Calculated properties

| crystal | symmetry | functional | remark | result |
|---|---|---|---|---|
| Ga$_{2}$Ni$_{3}$Sc | P6$_{3}$/mmc, no. 194 | r²SCAN | - | elongation of the equilibrium crystal habit 1; flatness of the equilibrium crystal habit 1.1; relative area of the most exposed facet family in the Wulff construction 40 %; weighted surface energy γ̄ (Wulff shape) 1.752 J m⁻²; formation energy at a particle size of 5 nm -0.372 eV/atom; degree of sphericity of the equilibrium crystal habit 0.96 |
| Cu$_{5}$Ni$_{5}$Y$_{2}$ | Pmmm, no. 47 | r²SCAN | - | elongation of the equilibrium crystal habit 1.04; flatness of the equilibrium crystal habit 1.02; weighted surface energy γ̄ (Wulff shape) 1.836 J m⁻²; formation energy at a particle size of 5 nm -0.053 eV/atom; degree of sphericity of the equilibrium crystal habit 0.96 |
| FeCo2Sn3 | Pmma | r²SCAN | - | elongation of the equilibrium crystal habit 1.02; flatness of the equilibrium crystal habit 1.118; weighted surface energy γ̄ (Wulff shape) 1.06 J m⁻²; formation energy at a particle size of 5 nm 0.215 eV/atom; degree of sphericity of the equilibrium crystal habit 0.94 |
| BiSb7Te12 | C2/m | r²SCAN+D4 | - | elongation of the equilibrium crystal habit 1; flatness of the equilibrium crystal habit 2.47; relative area of the most exposed facet family in the Wulff construction 51 %; weighted surface energy γ̄ (Wulff shape) 0.24 J m⁻²; formation energy at a particle size of 5 nm -0.075 eV/atom; degree of sphericity of the equilibrium crystal habit 0.80 |
| V$_{2}$Nb$_{2}$BaO$_{11}$ | R$\bar{3}$m, no. 166 | r²SCAN | with most of the surface rearranged | elongation of the equilibrium crystal habit 1; flatness of the equilibrium crystal habit 1.57 |
| InS | I4/mmm | r²SCAN+rVV10 | - | elongation of the equilibrium crystal habit 1.75; flatness of the equilibrium crystal habit 1; relative area of the most exposed facet family in the Wulff construction 41 %; weighted surface energy γ̄ (Wulff shape) 0.494 J m⁻²; formation energy at a particle size of 5 nm -0.594 eV/atom; degree of sphericity of the equilibrium crystal habit 0.91 |
| InPd$_{2}$Sr$_{2}$ | C2/c, no. 15 | r²SCAN+rVV10 | - | elongation of the equilibrium crystal habit 1.04; flatness of the equilibrium crystal habit 1; relative area of the most exposed facet family in the Wulff construction 18 %; weighted surface energy γ̄ (Wulff shape) 0.915 J m⁻²; formation energy at a particle size of 5 nm -0.515 eV/atom; degree of sphericity of the equilibrium crystal habit 0.96 |
| Y$_{2}$Si | Cmcm, no. 63 | r²SCAN | - | elongation of the equilibrium crystal habit 1.23; flatness of the equilibrium crystal habit 1.04; relative area of the most exposed facet family in the Wulff construction 24 %; weighted surface energy γ̄ (Wulff shape) 1.14 J m⁻²; formation energy at a particle size of 5 nm -0.381 eV/atom; degree of sphericity of the equilibrium crystal habit 0.94 |
| GaHgSbTe | R3m, no. 160 | r²SCAN+rVV10 | - | elongation of the equilibrium crystal habit 1.11; flatness of the equilibrium crystal habit 1; relative area of the most exposed facet family in the Wulff construction 53 %; weighted surface energy γ̄ (Wulff shape) 0.43 J m⁻²; formation energy at a particle size of 5 nm -0.068 eV/atom; degree of sphericity of the equilibrium crystal habit 0.90 |
| Ba$_{2}$F$_{5}$ | Ibam, no. 72 | r²SCAN+rVV10 | - | elongation of the equilibrium crystal habit 1.027; flatness of the equilibrium crystal habit 1.11; weighted surface energy γ̄ (Wulff shape) 0.54 J m⁻²; formation energy at a particle size of 5 nm -3.557 eV/atom; degree of sphericity of the equilibrium crystal habit 0.95 |
| Ta$_{2}$Hf | P6$_{3}$/mmc, no. 194 | r²SCAN | - | elongation of the equilibrium crystal habit 1.05; flatness of the equilibrium crystal habit 1; relative area of the most exposed facet family in the Wulff construction 44 %; weighted surface energy γ̄ (Wulff shape) 2.18 J m⁻²; formation energy at a particle size of 5 nm 0.397 eV/atom; degree of sphericity of the equilibrium crystal habit 0.97 |
| kagome Sn$_{2}$Fe$_{3}$ | - | r²SCAN | - | elongation of the equilibrium crystal habit 1; flatness of the equilibrium crystal habit 1.06; relative area of the most exposed facet family in the Wulff construction 46 %; weighted surface energy γ̄ (Wulff shape) 1.045 J m⁻²; formation energy at a particle size of 5 nm 0.212 eV/atom; degree of sphericity of the equilibrium crystal habit 0.91 |